DFT results

* Ca₄ZnAl [P4/mmm], neutral aluminum-on-zinc antisite defect, relative to the pure elements, supercell of 24 atoms: PET-MAD-S 1.6 (machine-learned potential) formation enthalpy 0.05 eV
* CaZn₃F₈ [Cm], neutral fluorine self-interstitial, relative to the pure elements, supercell of 36 atoms: DFT (LDA) (remark: doubtful: it includes the strain energy of another functional's geometry) formation enthalpy 0.13 eV
* LiYF4 [I41/a], neutral Y vacancy, 24-atom cell, from the pure elements: SevenNet-0+D3(BJ) (machine-learned potential) (remark: doubtful: the cell, or its vacuum, may be too small for this result) formation enthalpy 19.43 eV
* TiCu₄ZnAl₂ [P4/mmm], neutral aluminum vacancy (next to 8 Cu and 4 Ti), relative to the pure elements, supercell of 32 atoms: PET-OMAD-S (machine-learned potential) formation enthalpy 2.58 eV
* Ag₅Se [P6̄2m], neutral silver vacancy (next to 9 Ag and 3 Se), 36-atom cell, Ag-rich growth conditions: DFT (PBEsol) (remark: doubtful) formation enthalpy 0.27 eV
* CaLaY₂Ru [P4/mmm], neutral calcium-on-lanthanum antisite defect, relative to the pure elements, supercell of 30 atoms: DFT (r2SCAN) formation enthalpy 0.11 eV
* CsCr₅Se₈ [C2/m], neutral chromium vacancy (site 3 of 3), relative to the pure elements, supercell of 28 atoms: optPBE-vdW (remark: doubtful: it includes the strain energy of another functional's geometry) formation enthalpy 1.96 eV
* CaLaCuTe₃ [Cmcm], neutral copper-on-tellurium antisite defect (6-fold site), relative to the pure elements, supercell of 36 atoms: r2SCAN+SOC (remark: doubtful: it includes the strain energy of another functional's geometry) formation enthalpy 4.07 eV
* Mg₃AuN [Pm3̄m], neutral gold vacancy, relative to the pure elements, supercell of 40 atoms: PET-OMat-S (machine-learned potential) formation enthalpy 1.86 eV
* MnAt2 [C2/m], neutral At vacancy, 36-atom cell, Mn-rich: mBEEF (remark: doubtful: it includes the strain energy of another functional's geometry) formation enthalpy 1.48 eV
* Ga₆AlN₇ [Cm], neutral gallium-on-nitrogen antisite defect (site 2 of 7), relative to the pure elements, supercell of 28 atoms: MACE-MPA-0 (machine-learned potential) formation enthalpy 5.24 eV
* NbMo₁₁Al₄ [I4̄2m], neutral niobium-on-aluminum antisite defect, relative to the pure elements, supercell of 32 atoms: DFT (PBEsol) formation enthalpy 1.56 eV
* CoNbGe₂ [P4/nmm], neutral germanium self-interstitial, relative to the pure elements, supercell of 32 atoms: DFT (PBEsol) formation enthalpy 4.71 eV
* Ba₂GaTe₄ [P2₁/m], neutral interstitial hydrogen atom, relative to the pure elements, supercell of 28 atoms: hybrid DFT (HSE06) (remark: doubtful: it includes the strain energy of another functional's geometry) formation enthalpy 1.08 eV
* Ag₃Al₅ [P2/m], neutral aluminum-on-silver antisite defect (next to 5 Ag and 7 Al), 32-atom cell, Ag-rich growth conditions: hybrid DFT (HSE06) (remark: doubtful: it includes the strain energy of another functional's geometry) formation enthalpy 0.31 eV
* Pd₆CuBi [P4/mmm], neutral copper-on-palladium antisite defect (next to 2 Bi, 2 Cu and 8 Pd), relative to the pure elements, supercell of 32 atoms: DFT (r2SCAN) formation enthalpy 0.10 eV